Simulation summary

Crystal, Space group, System, Functional, Remark, Result, experimental value
amorphous InGaZnO4 with a low mass density of 4.75 g cm⁻³, -, "O atom (bonded to 1 In, 1 Ga and 1 Zn; to 2 Ga and 1 Zn without the defect; 2.97 Å from the defect) at interstitial H (charge -1; as a hydroxyl; nearest metals Ga at 2.4 Å, Zn at 2.6 Å, In at 2.6 Å, Ga at 3.0 Å and Ga at 3.1 Å)", HSE06 on r²SCAN geometries, "such values missed their lab check; a learned potential made the glass; metals trap two of the electrons, and in HSE06 such forms are almost never as stable as charge +1; includes a lasting rearrangement of the glass", C_Q(¹⁷O) 4.54 MHz, -
diamond cubic silicon, -, "Co in an interstitial position, M_tot = 2 μ_B at q = +1, M_tot = 1 μ_B at q = 0", HSE, the spin is unsure, ε(+/0) − E_v 1.12 eV; E_c − ε(+/0) 0.02 eV, "Si (Fd-3m): defect level above the valence band = 0.31 eV (for Co, donor, assigned to interstitial Co, site assignment unconfirmed)"
an isolated pair of neutral F and Au atoms, -, "lowest electronic state found, head-on collision, by centre-of-mass energy", scalar-relativistic PBE0, not checked against measurements, closest-approach distance at 1000 eV 0.511 Å; closest-approach distance at 3000 eV 0.3475 Å, -
o-hafnia, "Pca21, No. 29", "oxygen–hafnium divacancy, charge -1, spin 1/2, on the O site with 3 Hf at a mean 2.10 Å, about C1 symmetry, nucleus: O with 3 Hf at 2.09 to 2.10 Å, 2.71 Å from the atom with the most spin", DD-PBE0 on HSE06 geometries, this charge is never the stable one; the electron may be partly the host's own, ¹⁷O isotropic hyperfine coupling constant -5.17 MHz; anisotropic ¹⁷O hyperfine coupling constant b (A∥ = a + 2b) -3.72 MHz; ¹⁷O NQCC 1.37 MHz; local spin population from Voronoi analysis 0.020 electrons, -
"W (110), bare", -, "reaction Mo(CO)6 → Mo(CO)5* + CO* at a full inhibitor layer of butanal (bound by butanal → C4H7O* + ½ H2; 4.0 per nm²), supercell area 1.48 nm², p_gas = 10 Pa", transition-state theory on optB88-vdW//r²SCAN+rVV10, "not checked against measurements; from a constrained structure, not a true saddle; the inhibitors move aside, over an unknown barrier; the product can fall back, so it assumes a further step that takes 1 s; with estimated vibrations", "log10(net TOF / s⁻¹) at 150 °C, without competing reactions -12.7; log10(net TOF / s⁻¹) at 250 °C, without competing reactions -11.0; log10(net TOF / s⁻¹) at 350 °C, without competing reactions -11.2", -
gas-phase reaction CH3C(CH2)CH3 → CH3CCH2 + CH3, -, -, a collision-limit estimate on PBE0-D3(BJ) with Lindemann falloff, not checked against measurements, log10 of the upper limit to the rate constant in s⁻¹ at 300 °C in 100 Pa of N2 -17.5, -
the product complex of the gas-phase reaction HfCpCl3 + SiH(OSiH3)3 → HfHCl3 + Si(OSiH3)3(cyclo[CHCHCHCHCH]), -, singlet; second reactant: a molecular model of a hydride; surface modeled: silica, ωB97X-D3(BJ), -, Hf-C bond length (bond that breaks during the reaction) 3.03 Å; Hf-C Mayer bond order (bond broken by the reaction) 0.33; Si-H bond length (bond that breaks during the reaction) 1.80 Å; Si-H Mayer bond order (bond broken by the reaction) 0.34; r_Hf–H (bond formed during the reaction) 1.91 Å; hafnium-hydrogen bond order from Mayer analysis for the bond that the reaction forms 0.57, -
substitutional Mg on the Ta site in amorphous Cu50Ta50, -, "mean across local environments, one per site", r²SCAN, not checked against measurements; a learned potential made the glass; only 2 sites gave a value, "ΔE_sub, reference: bulk Mg, bulk Ta 0.75 eV", -
OH-terminated amorphous SiO2 (4.1 OH nm⁻²), -, "band of the antisymmetric Si-C stretch of CH3 bonded to Si (mixed with the rock of CH3 bonded to Si; skeletal bend at Si bonded to two C, N and O; one mode per cell) at the reacting site after the step O-H* + SiMe3(NMe2) → O-SiMe2(NMe2)* + CH4, simulation cell of 1.5 nm²", GGA-PBEsol, "such values missed their lab check in r2SCAN+rVV10; one small patch, and a learned potential made the glass; the product may have lower forms", harmonic wavenumber 795 cm⁻¹, -
amorphous In-Ga-Zn oxide (In:Ga:Zn = 2:1:1), -, "19 non-hydroxyl O atoms (those within 4 Å of the defect) at an O vacancy holding two H (charge +2; as one H on metal and a hydroxyl; the missing O was bonded to 3 In and 1 Zn; nearest metals Zn at 1.8 Å, In at 2.1 Å, In at 2.4 Å, In at 2.4 Å and Ga at 3.8 Å)", r²SCAN, "not checked against measurements; a learned potential made the glass; without the cell's charged background, about 0.2 eV higher per unit of positive charge", average defect-induced change in the initial-state O 1s binding energy of the same atoms 0.27 eV, -
"amorphous multicomponent oxide with In, Ga and Zn cations in a mole ratio of 5:1:3", -, "O atom (bonded to 3 In and 1 Zn; 3.17 Å from the defect) at an O vacancy holding two H (charge +2; as one H on metal and a hydroxyl; the missing O was bonded to 3 In and 1 Zn; nearest metals In at 2.0 Å, In at 2.5 Å, In at 2.6 Å, Zn at 2.6 Å and In at 3.6 Å)", LAK on r²SCAN geometries, such values missed their lab check; a learned potential made the glass, C_Q(¹⁷O) 2.00 MHz, -
an isolated pair of neutral Cr and Kr atoms, -, "lowest electronic state found, head-on collision, by centre-of-mass energy", scalar-relativistic r²SCAN, not checked against measurements, closest-approach distance at 1 eV 2.257 Å; closest-approach distance at 3 eV 1.967 Å; closest-approach distance at 10 eV 1.643 Å; closest-approach distance at 30 eV 1.350 Å; closest-approach distance at 100 eV 1.051 Å; closest-approach distance at 300 eV 0.806 Å, -
elementary step Si2H6* → SiH3SiH2* + H* on O-covered Mo(110) with 8.0 preadsorbed O atoms per nm², -, A = 1.12 nm², harmonic transition-state theory on rev-vdW-DF2, "this method missed its lab check on clean surfaces' barriers; the layer rearranges into a higher form than its reference, and a lower one may exist; an adsorbate has partly split; an adsorbed state may be short-lived; it may split as it lands", "log10(k_1/s⁻¹), forward step, T = 200 °C 12.6; log10(k_1/s⁻¹), forward step, T = 300 °C 12.7; log10(k_1/s⁻¹), forward step, T = 400 °C 12.7", -
[In(C2H3N3)(H2O)5]3+ in water, -, "octahedral, singlet, ligand bound by 1 ring N, protonated at ring N; ligand, in any protonation state: 1,2,3-triazole", ωB97M-V/SMD//B3LYP-D4 with no outer waters, -, "In IAO atomic charge 1.71 e; intrinsic atomic orbital charge on the 1,2,3-triazole ligand 0.32 e; ⟨q_IAO⟩ of the H₂O ligands 0.19 e; IAO partial charge of the most positively charged hydrogen atom 0.450 e", -
Al2O3, -, "recoiling O atom, corundum structure, bonded to 4 Al, 190-atom cell at 0 K, kicked about 3° off [11-20], 24° from pointing at a bonded neighbour, on a line that passes 0.2 Å from the O atom 4.8 Å ahead", r²SCAN molecular dynamics, -, peak displacement of the struck atom (11.9 eV recoil) 1.00 Å; peak displacement of the struck atom (17.2 eV recoil) 1.29 Å; peak displacement of the struck atom (20.6 eV recoil) 1.48 Å; peak displacement of the struck atom (24.8 eV recoil) 1.73 Å; peak displacement of the struck atom (29.7 eV recoil) 2.03 Å; peak displacement of the struck atom (35.7 eV recoil) 2.43 Å, -
gas-phase dissociation ZrEtCl3⁺ → ZrCl3 + C2H5⁺, -, -, ωB97M-V//ωB97X-D3(BJ), not checked against measurements, energy of dissociation at 0 K 1.82 eV, -
ZrSiO4, I41/amd, "vacancy of Zr, charge +1, spin 1/2, about C1 symmetry, nucleus: O with 1 Si at 1.63 Å and 2 Zr at 2.11 to 2.32 Å, 2.77 Å from the atom with the most spin", DD-PBE0 on HSE06 geometries, "the state is in doubt; the sign means little, as η is near 1", ¹⁷O NQCC 2.83 MHz, -
"Ge-Si bond oxidation by H2O2 + HF in water (SiGe, cluster model Ge(SiH3)(OH)2-SiH3)", -, "multi-step oxidation pathway, 3 extra explicit waters, 1 mol L⁻¹ pre-associated etchant", ωB97M-V/C-PCM//B3LYP-D4, this method missed its lab check; ωB97M-V's barriers for Ge and SiGe are far above those from measured etch rates, "ΔG‡(25 °C, largest rise from reactants or any earlier minimum) 62.5 kJ/mol; log10(k_Eyring/s⁻¹) per bond at 25 °C with 1 mol/L pre-associated etchant 1.9", -
Sc-doped polar orthorhombic Hf0.5Zr0.5O2 (Pca2₁) with Sc on 6.25% of cation sites and charge-compensating vacancies on 1.56% of O sites, -, "(111) film, +3% biaxial strain, one Hf15Zr15Sc2O63 SQS, lowest-barrier unconstrained switching path found, 32 f.u.", r²SCAN, not checked against measurements, "energy barrier to polarisation reversal, ΔE_b 12.7 meV per formula unit", -
an isolated pair of neutral Cs and Bi atoms, -, "lowest electronic state found, relative to the separate atoms", scalar-relativistic MP2, "not checked against measurements; lacks spin-orbit coupling, which matters here", interaction energy at a separation of 2 Å 10.65 eV; interaction energy at a separation of 2.2 Å 5.093 eV; interaction energy at a separation of 2.4 Å 2.380 eV; interaction energy at a separation of 2.6 Å 1.116 eV; interaction energy at a separation of 2.8 Å 0.252 eV; interaction energy at a separation of 3 Å -0.313 eV, -
bare Ru(0001), -, "ordered monolayer of the phosphonic acid C6H7O3P (R-PO(OH)2 → RPO3* + H2, R = phenyl)", BEEF-vdW on rev-vdW-DF2 geometries, "not checked against measurements; a small difference, which magnifies errors", "incremental reaction energy per added molecule (3.17 → 3.97 nm⁻², negative if exothermic) -2.5 eV; incremental reaction energy per added molecule (3.97 → 4.54 nm⁻², negative if exothermic) 0.1 eV", -
Zn substituting for one Ni atom at a depth of 1.7 Å in Ni/Si-terminated NiSi(111), -, axis convention b < a < c, BEEF-vdW on rescaled rev-vdW-DF2 geometries, "the same calculation in rev-vdW-DF2 missed its lab check on pure metals; metastable, as the impurity lies lower away from the site", "formation energy of substitutional Zn on the Ni site, referenced to solid Zn and ferromagnetic solid Ni 1.69 eV; segregation energy relative to the equivalent site 4.0 Å below the surface (negative if this site is favored) -0.32 eV", -
bare TiN(100) surface, -, "reaction Mo(NtBu)2(NMe2)2 → Mo(NtBu)2(NMe2)* + NMe2* (Mo(NtBu)2(NMe2)2 = bis(tert-butylimido)bis(dimethylamido)molybdenum) at a full inhibitor layer of acetic acid (bound by AcOH → C2H3O2* + ½ H2; 5.6 per nm²), less one molecule per cell,, supercell area of 1.78 nm²", r²SCAN+rVV10, "not checked against measurements; a structure isn't fully relaxed; from a constrained structure, not a true saddle", "E_TS − E(separated reactants) 1.01 eV; reaction barrier from the adsorbed state 2.14 eV; change in transition-state energy due to the inhibitor (inhibited − uninhibited, most favorable site on each) 4.03 eV", -
the reaction Rh(cod)(Cp)* → Rh(cyclo[CCHCHCHCH])(cod)* + H* on Rh(111) precovered with 5.1 O per nm², -, "1.57 nm² cell, cod: 1,5-cyclooctadiene", harmonic transition-state theory on r²SCAN+rVV10//rev-vdW-DF2, "the same calculation in rev-vdW-DF2 missed its lab check on clean surfaces' barriers; the barrier may be too high, as the path starts above the reactants' lowest state; the slab's lower magnetic state isn't used; may be too fast, as any rise to the separated fragments isn't counted", "log10(k_1/s⁻¹), forward step, T = 200 °C 7.6; log10(k_1/s⁻¹), forward step, T = 300 °C 8.6; log10(k_1/s⁻¹), forward step, T = 400 °C 9.2", -
gas-phase ion-pair formation e⁻ + ZnMe(CF3) → Zn(CF3)⁻ + CH3⁺ + e⁻, -, -, B2GP-PLYP-D3(BJ)//ωB97X-D3(BJ), not checked against measurements, thermochemical threshold at 0 K 11.14 eV, -
Si–hfac bond cleavage on Ir(111) (SiOC(CF3)(CHC(CF3)(O))* → hfac* + Si*), -, hfac: hexafluoroacetylacetonate, harmonic transition-state theory on rev-vdW-DF2, this method missed its lab check on barriers, "log10(k_1/s⁻¹), forward step, T = 200 °C 6.3; log10(k_1/s⁻¹), forward step, T = 300 °C 7.5; log10(k_1/s⁻¹), forward step, T = 400 °C 8.4; lg(k_rev/s⁻¹) at 300 °C, site-normalised, unit coverages 10.1", -
CsCl-type NiAl(110) carrying a lone Ru adsorbate in every surface cell, -, surface cell area 93 Å², LAK + Boltzmann transport, the same calculation in r2SCAN missed its lab check on pure metals; a lower electronic state was found but not used, "degree of diffuse electron scattering, 1 - p (0 when purely specular) 0.665; Δρ·d per surface, thick-film limit, averaged over current directions 9.25 μΩ cm nm; surface-scattering contribution to the resistivity–thickness product per surface, thick-film limit, current along [001] 5.59 μΩ cm nm; surface-scattering contribution to the resistivity–thickness product per surface, thick-film limit, current along [1-10] 12.93 μΩ cm nm; diffuse surface scattering cross section per defect 40.7 Å²; excess ρ·t over the clean surface for a normalized defect density of 1 nm⁻² 5.67 μΩ cm nm", -
cubic ZrP (zirconium monophosphide), "Fm-3m, No. 225", "(110) single crystal, transport along [1-10], fully diffuse surface scattering (p = 0)", r²SCAN + a Boltzmann size-effect model, not checked against measurements; its bulk resistivity comes from a calculation that missed its lab check, electrical resistivity at T = 295 K for a square cross-section interconnect line with 5 nm width 46.8 micro-ohm cm; electrical resistivity at T = 295 K for a square cross-section interconnect line with 10 nm width 36.6 micro-ohm cm; electrical resistivity at T = 295 K for a square cross-section interconnect line with 20 nm width 31.9 micro-ohm cm, -
gas-phase reaction GeH3(OMe) → GeH2 + MeOH, -, -, r²SCAN-D4//PBE0-D3(BJ), not checked against measurements, reaction enthalpy at 298 K 186.8 kJ/mol, -
cubic NiSi2 (nickel disilicide), "Fm-3m, No. 225", Al incorporated on the Ni sublattice, LAK + defect scattering theory, not checked against measurements; the real crystal may never be dilute in its defects, "residual resistivity increase per at.% of defects, dilute limit 10.3 μΩ cm per at.%", -
an isolated pair of neutral O and Sn atoms, -, "lowest electronic state found, relative to the separate atoms", scalar-relativistic Hartree-Fock, not checked against measurements, interaction energy at a separation of 0.2 Å 7506.2 eV; interaction energy at a separation of 0.25 Å 4636.8 eV; interaction energy at a separation of 0.3 Å 3040.6 eV; interaction energy at a separation of 0.35 Å 2107.8 eV; interaction energy at a separation of 0.4 Å 1521.6 eV; interaction energy at a separation of 0.45 Å 1116.4 eV, -
cubic Cr3Si (trichromium silicide), "Pm-3n, No. 223", "random distribution of Si on the Cr sublattice, 8% of Cr sites, equivalent to 6.2 per 100 total lattice sites", GGA-PBEsol, -, typical nearest-neighbour Si–Si separation 2.52 Å; typical interatomic distance from silicon to the closest chromium atom 2.47 Å; typical nearest-neighbour Cr–Cr separation 2.22 Å, -